crystal, system, functional, remark, result
Ag on Pd's site in amorphous Pd80Si20, mean over sites, r2SCAN meta-GGA, not checked against measurements; a learned potential made the glass; some hops differ from the host atom's; only 2 sites gave a value; sites were chosen for an easy hop of the host's atom, solute–vacancy binding energy for an adjacent Pd vacancy (positive = attraction) 0.11 eV
amorphous Pd₈₀Si₂₀ with one Pd atom replaced by Pt, mean over sites, PBEsol on r2SCAN geometries, not checked against measurements; a learned potential made the glass; sites were chosen for an easy hop of the host's atom, solute–vacancy binding energy for an adjacent Pd vacancy (positive = attraction) -0.05 eV; energy barrier for hopping into an adjacent Pd vacancy 0.26 eV
amorphous Pd₈₀Si₂₀ with one Pd atom replaced by Re, mean over sites, PBEsol on r2SCAN geometries, not checked against measurements; a learned potential made the glass; some hops differ from the host atom's; only 1 site gave a value; sites were chosen for an easy hop of the host's atom, solute–vacancy binding energy for an adjacent Pd vacancy (positive = attraction) -0.25 eV